Computed values

CH<sub>3</sub>C(C)CHC(C)CH<sub>3</sub>(ads) on O-precovered Ru(0001) with an O areal density of 9.8 × 10^14 cm⁻², 1.02 nm² cell
functional: RPBE//rev-vdW-DF2
remark: the same calculation in rev-vdW-DF2 missed its lab check on clean surfaces
reaction energy of formation from gaseous CH<sub>4</sub> and gaseous H<sub>2</sub>: 8.51 eV
adsorption energy relative to that on the clean surface (positive = destabilized): 1.37 eV

single Ti adatom on monolayer MoS<sub>2</sub>
functional: r2SCAN+rVV10
remark: this method missed its lab check on barriers; the adatom is metastable, as it's lower once it enters or rearranges the surface; it may sink or react before it hops; functionals disagree on its spin
hopping diffusion barrier E<sub>hop</sub> along the lowest-barrier direction: 0.457 eV

rutile tin dioxide (P4<sub>2</sub>/mnm), molybdenum replacing tin
functional: HSE06
remark: less sure for a partly filled d or f shell; the host's gap may be too narrow
charge-state transition level (2+/1+) referenced to the VBM: 1.16 eV
charge-state transition level (2+/1+) under the CBM: 1.70 eV
charge-state transition level (1+/0) referenced to the VBM: 2.69 eV
charge-state transition level (1+/0) under the CBM: 0.17 eV

gas-phase reaction ZnBr2 + H2S → ZnBr(SH) + HBr
functional: PBE0-D3(BJ)
absolute value of the TS imaginary frequency: 161 cm^-1
length of the S-H bond being cleaved at the first-order saddle point: 1.886 Å
length of the Zn-Br bond being cleaved at the first-order saddle point: 2.682 Å
internuclear distance of the partially formed Br-H bond in the activated complex: 1.566 Å
internuclear distance of the partially formed Zn-S bond in the activated complex: 2.242 Å

atomic F adsorbed on fluorinated α-Al2O3(0001), with 5.1 terminal F and 5.1 bridging F per nm², coverage 0.73 per nm²
functional: r2SCAN+rVV10
remark: not checked against measurements; a bond of the surface opens
adsorption energy, negative when adsorption is favourable: -1.39 eV
binding energy relative to ½ F<sub>2</sub> (negative = more stable than ½ F<sub>2</sub>): -0.52 eV

substitutional chlorine impurity (Cl_O) in an amorphous oxide of In and Zn in the atomic ratio 2:1, at an O site originally bonded to Zn at 1.87 Å, In at 2.04 Å, Zn at 2.05 Å
functional: r2SCAN
remark: a learned potential made the glass; not checked against measurements; one site in one model
reaction energy ΔE for V_O (charge 0) + ½Cl<sub>2</sub> → filled site (charge +1) with E<sub>F</sub> at the conduction band minimum (negative if favourable): -2.31 eV
reaction energy ΔE for V_O (charge +2) + ½Cl<sub>2</sub> → filled site (charge +1) with E<sub>F</sub> at the conduction band minimum (negative if favourable): -2.68 eV

gas-phase reaction Te(CF3)Cl → TeCl + CF3
functional: a collision-limit estimate on PBE0-D3(BJ)
remark: not checked against measurements; spin-orbit coupling is treated only roughly
log10 of the upper-bound first-order rate constant (s⁻¹) in the high-pressure limit at 200 °C: -3.0
log10 of the upper-bound first-order rate constant (s⁻¹) in the high-pressure limit at 300 °C: 0.7
log10 of the upper-bound first-order rate constant (s⁻¹) in the high-pressure limit at 400 °C: 3.2

gaseous GeCl(OH)2, name: chlorodihydroxogermanium
functional: binary-encounter-Bethe (BEB) theory on Hartree-Fock orbitals with an ωB97M-V threshold
remark: not checked against measurements
electron-impact total ionization cross section (TICS) at 10 eV: 0.0633 Å²
electron-impact total ionization cross section (TICS) at 12 eV: 0.235 Å²
electron-impact total ionization cross section (TICS) at 15 eV: 0.906 Å²
electron-impact total ionization cross section (TICS) at 20 eV: 2.82 Å²
electron-impact total ionization cross section (TICS) at 30 eV: 5.79 Å²
electron-impact total ionization cross section (TICS) at 50 eV: 8.42 Å²

an adatom of N on free-standing monolayer 2H-WS2
functional: rev-vdW-DF2
remark: the same atoms are lower as another defect; not checked against measurements
neutral defect formation energy referenced to N<sub>2</sub> gas: 3.90 eV

α-quartz germanium dioxide (P3<sub>1</sub>21), interstitial zinc, in the growth that favours it most, with chemical potentials relative to the elements of -1.01 eV for Zn
functional: r2SCAN with HSE06 band edges
remark: a lower state may be missing; not checked against measurements
formation energy in the +2 charge state with the Fermi level at the valence band maximum: -5.45 eV
formation energy in the 0 charge state with the Fermi level at the valence band maximum: 2.66 eV
ΔH<sub>f</sub> (E<sub>F</sub> = E<sub>VBM</sub> + E<sub>g</sub>/2): 0.03 eV

a-MoO<sub>3</sub> with 4.1 OH/nm² (Mo native oxide model), reaction O-H* + HfCl4 → O-HfCl3* + HCl at a full inhibitor layer of aniline (bound by aniline + OH* → C6H6N* + H2O; 2.7 per nm²), less one molecule per cell,, 1.46 nm² cell
functional: rev-vdW-DF2//r2SCAN+rVV10
remark: not checked against measurements; from a constrained structure, not a true saddle; one patch of a glass that a learned potential made
saddle-point energy relative to the isolated reactants: -0.64 eV
activation barrier from the adsorbed state: 0.50 eV
ΔE<sub>TS</sub>, inhibited minus uninhibited surface, each at its best site: -0.15 eV

α-quartz SiO2(0001) with 9.7 geminal silanols per nm², etch step (*O)2SiF2 + H2O(g) + H2O(g) → (*O)SiF2(OH) + *OH + H2O(g) (H2O breaking the Si-O back bond, with a second H2O as the proton's relay), 1.44 nm² cell
functional: HSE06-D3(BJ)//r2SCAN+rVV10 with a ωB97M-V cluster correction
remark: not checked against measurements; a better way to the gas may need less
E<sub>des</sub> of the gaseous product: 0.59 eV

gas-phase dissociation Zr(OMe)3⁻ → Zr(OMe)2⁻ + OCH3
functional: ωB97M-V//ωB97X-D3(BJ)
remark: not checked against measurements
dissociation energy at 0 K: 4.71 eV

fcc Ir(001) junction with an Cl areal density of 6.8 × 10¹⁸ m⁻² between the two Ir leads, listed from the bottom up, close-packed rows parallel
functional: RPBE
remark: the same calculation in r2SCAN missed its lab check; an idealized interface; a lower structure may exist
lowest work of separation over all cuts: 1.13 J/m²

Ru(0001)/OsSi(110) junction between hcp Ru and CsCl-type OsSi, listed from the bottom up, matched at 15:8 surface cells, strained by up to 1.2%, close-packed rows parallel
functional: r2SCAN + Landauer transport
remark: this method missed its lab check on sharp joins of pure metals; an idealized interface
RA: 4.12 fΩ m²
mean electron reflectivity seen from the lower Ru: 89.1 %
R̄ (incident from the upper OsSi): 60.7 %
specific Landauer conductance (per unit area): 0.1817 ×10¹⁵ S/m²

InGaZnO<sub>4</sub> quenched into the amorphous state at 3 K ps⁻¹, O atom (bonded to 3 Ga; 2.78 Å from the defect) at interstitial H (charge -1; as a hydroxyl; nearest metals Ga at 2.4 Å, Ga at 2.5 Å, Zn at 2.5 Å, Ga at 2.6 Å and In at 2.7 Å)
functional: r2SCAN
remark: not checked against measurements; a learned potential made the glass; metals trap two of the electrons, and in HSE06 such forms are almost never as stable as charge +1; includes a lasting rearrangement of the glass; without the cell's charged background, about 0.2 eV higher per unit of positive charge; with the core hole its sign may differ
initial-state contribution to the O 1s binding energy shift from the average over O atoms in the defect-free film: 0.60 eV
initial-state O 1s core-level binding energy shift relative to the same atom in the defect-free structure: -0.12 eV

clean AlAs(110), band of the antisymmetric deformation of CH3 bonded to C (6 modes per cell) at the reacting site after the step AsH2C(CH3)3(g) → AsHC(CH3)3* + H* (at two bonded surface atoms (bare Al and bare As)), 1.4 nm² cell
functional: PBEsol
remark: not checked against measurements; the product may have lower forms; rough, from few k-points
IR band intensity per simulation cell (sum over both field directions parallel to the surface): 30 km/mol

TiF<sub>3</sub>* → TiF<sub>2</sub>* + F* on N/Ti-terminated TiN(100)
functional: harmonic transition-state theory on r2SCAN+rVV10//rev-vdW-DF2
remark: the same calculation in rev-vdW-DF2 missed its lab check on barriers
log₁₀ of the forward rate constant k<sub>f</sub> (s⁻¹) at 200 °C: -1.7
log₁₀ of the forward rate constant k<sub>f</sub> (s⁻¹) at 300 °C: 0.8
log₁₀ of the forward rate constant k<sub>f</sub> (s⁻¹) at 400 °C: 2.5
base-10 logarithm of the per-site reverse rate constant in s⁻¹ at 300 °C and unit coverages: 4.6

monoclinic hafnium oxide, threefold O site
functional: PBEsol
minimum principal value of the onsite force-constant tensor Φ<sub>ii</sub> of the oxygen atom: 4.8 eV/Å²
middle eigenvalue of the on-site force-constant matrix of O: 14.6 eV/Å²
largest eigenvalue of the on-site force-constant matrix of O: 26.2 eV/Å²

monoclinic gallium oxide, gallium-site vacancy, charge -2, spin 1/2, on the Ga site with 4 O at a mean 1.84 Å, about Cs symmetry, nucleus: O with 4 Ga at 1.87 to 2.10 Å, 2.72 Å from the atom with the most spin, mean of 2 alike
functional: HSE06
remark: the state is in doubt
¹⁷O principal hyperfine coupling constant (smallest in magnitude): 0.64 MHz
oxygen-17 hyperfine interaction tensor eigenvalue with the middle absolute value: 0.76 MHz
¹⁷O A-tensor eigenvalue of largest magnitude: -14.1 MHz
core contribution to the ¹⁷O Fermi contact term: 3.85 MHz

detachment of acac from SiH<sub>3</sub> in SiH<sub>3</sub>OC(CH<sub>3</sub>)(CHC(CH<sub>3</sub>)(O))* on Rh(111), with both fragments remaining adsorbed, acac: acetylacetonate
functional: harmonic transition-state theory on RPBE//rev-vdW-DF2
remark: a lower, chelated state may have been missed; the barrier may be far too high, as the path may not begin at the reactant's lowest pose; it probably has a faster way to split; no saddle was found on the path; a reactant or product has no intact minimum; further bonds break past the saddle; the reactant is unbound in this method, so this means little
log₁₀ of the forward rate constant k<sub>f</sub> (s⁻¹) at 200 °C: 13.0
log₁₀ of the forward rate constant k<sub>f</sub> (s⁻¹) at 300 °C: 13.1
log₁₀ of the forward rate constant k<sub>f</sub> (s⁻¹) at 400 °C: 13.1

gaseous SnMe3(SiMe3)⁻, doublet, anion of: trimethyl(trimethylsilyl)tin
functional: ωB97X-D3(BJ)
remark: the ion is at best metastable
max. Hirshfeld spin population per Me ligand: 0.22
Hirshfeld spin population on the trimethylsilyl ligand: 0.37

Nb (niobium) (Im-3m), dissolved Co
functional: RPBE on r2SCAN geometries
remark: the same calculation in r2SCAN missed its lab check
equilibrium activation energy for diffusion by the interstitial mechanism, relative to its most stable site: 2.04 eV

Si2Cl6 adsorbed on hydroxylated bixbyite Y2O3(111), with 3.1 bridging OH per nm², coverage 0.52 per nm², intact
functional: r2SCAN+rVV10
remark: partly dissociated, with a bond stretched by over 18%; at best metastable, as a reacted form is lower in r2SCAN+rVV10
adsorbate net charge from Bader analysis: -0.10 e
vacuum level shift ΔE<sub>vac</sub> due to adsorption: 0.90 eV